First-principles data

1. a Ga dangling bond (backed by two As and one O) with added NH2 near the interface of Al2O3 on Ga-terminated GaAs(001), 0.7 Å into the GaAs from interface 1, the upper cation-terminated (001) face of GaAs against Al2O3: r2SCAN (remark: one site in one model; the site was built around H, so may be tight; a lower structure may be missing; the passivant also bonds to other atoms; not checked against measurements) NH2 binding energy (positive = bound) vs. the free radical, charge state 0 before and after 3.86 eV, binding energy (bound if positive) w.r.t. the free NH2 radical, p-type limit with EF at the VBM of GaAs 3.08 eV, ΔEb (positive if bound) vs. free •NH2, EF = (E_VBM + E_CBM)/2 of GaAs 3.51 eV, binding energy of NH2 (positive for bound) referenced to the free NH2 radical, EF at the conduction-band minimum of GaAs 3.86 eV